Calculated properties

When monoclinic ZrTi2Nb6 (100) [C2/m, No. 12] (9.6 Å thick film) is calculated with r2SCAN, the work function is 3.53 eV.
We ran HSE12s on tetragonal Nb3Al2 (100) [P4/mbm, No. 127] (17.4 Å thick film) and found that its work function is 4.17 eV.
When the (10-10) surface of Sc2Co3Ga [P63/mmc] (4.3 Å film) is calculated with HISS, the work function is 3.32 eV.
We ran PBEsol on the (100) surface of Ti3PdAl2 [Cmmm] (3.8 Å film) and found that its work function is 3.92 eV.
When tetragonal Ta5Mo (110) [P4/mmm, No. 123] (9.2 Å thick film) is calculated with HSE06, the work function is 4.94 eV.
When the (110) surface of Ru3PtGeSi3 [P4mm] (6.3 Å film) is calculated with r2SCAN, the work function is 4.90 eV.
We ran HSE06 on a (110) film of Ta4WRu (about 9 Å thick, with Os for the outermost Ru) and found that its work function is 4.73 eV.
When tetragonal FeCo2Pt (100) [I-4m2, No. 119] (7.2 Å thick film) is calculated with r2SCAN, the work function is 4.58 eV.